DFT results

According to MACE-MPA-0 (machine-learned potential), VH in Fm-3m (on the lattice of CoH) (remark: without LO-TO splitting) has a highest zone-center phonon of 1480 cm⁻¹.
At the PET-MAD-S 1.6 (machine-learned potential) level, TiPtSi in Pnma (-2% biaxial strain in the (010) plane) shows a lowest optical phonon at the zone centre (negative if imaginary) of 72.34 cm⁻¹.
At the PW91 level, PdNi3 in Cmmm shows a density of states within about 0.2 eV of the Fermi level of 1.569 states/eV per atom, a mean Fermi velocity of 2.480 10⁵ m/s, a spin polarisation near the Fermi level of -78.79 % and a largest spin moment on one atom of 0.758 μB.
At the PET-OMat-S (machine-learned potential) level, Si7C3 in Imm2 (at 4 GPa) shows a volume of 14.0 Å³ per atom.
At the PBE+U level, NaMnTi2F11 in C2/m shows a magnetic moment of 0.33 μB per atom.
According to PET-OMAD-S (machine-learned potential), BaPbZr2O6 in P4/mmm (-0.5% biaxial strain in the (001) plane) has an energy relative to the unstrained cell of 0.790 meV/atom and a mean in-plane stress, positive in tension of -1.778 GPa.
At the DFT (PBEsol) level, BaTi2O5 in C2 (-1.2% biaxial strain in the (100) plane) shows an electron effective mass of 0.94 electron masses.
According to DFT (PBEsol), a two-dimensional crystal of PtSe2 (-0.75% biaxial strain in its plane) has an energy relative to the unstrained cell of 1.605 meV/atom and a mean in-plane stress, positive in tension of -0.727 N/m.
At the PET-OMAD-S (machine-learned potential) level, TiS in P-6m2 (-2% uniaxial strain along [0001]) shows an energy relative to the unstrained cell of 4.997 meV/atom and a uniaxial stress, positive in tension of -5.712 GPa.
According to WC, a two-dimensional crystal of CdBrI (+1.6% biaxial strain in its plane) (remark: doubtful) has an electron affinity of 3.80 eV.
According to r2SCAN meta-GGA, ZrTi3Si8 in Amm2 has a volume of 14.9 Å³ per atom.
According to SevenNet-l3i5 (machine-learned potential), Pt3Cd3Ga2 in Pmm2 (remark: without LO-TO splitting) has a highest zone-center phonon of 278 cm⁻¹.